Calculated properties

formula & space group & system & method & remark & result & measured \\
\hline
Zr₂Te & P3̄m1 & - & DFT-r2SCAN & without LO-TO splitting & highest zone-center phonon frequency 244 cm-1 & - \\
Cu & Fm-3m & +1.5% biaxial strain in the (110) plane & DFT-r2SCAN & - & density 9.066 g/cm³; mean distance to the nearest neighbour 2.500 Å; shortest distance from Cu to its first shell of neighbours 2.500 Å; longest distance from Cu to its first shell of neighbours 2.566 Å; strain normal to the (110) plane -1.114 % & unstrained Cu (fc cubic, Fm-3m): density 8.96 g/cm³ (293 K) \\
LaAgSeTe & R3̄m & - & mBEEF & - & volume 30 Å³/atom & - \\
CuAgZnSiSTe₃ & P1 & +1.6% biaxial strain in the (001) plane, other dimensions held & DFT-HSE06 & - & calculated smallest direct gap 1.052 eV; energy relative to the unstrained cell 4.538 meV/atom; mean in-plane stress, positive in tension 1.684 GPa & - \\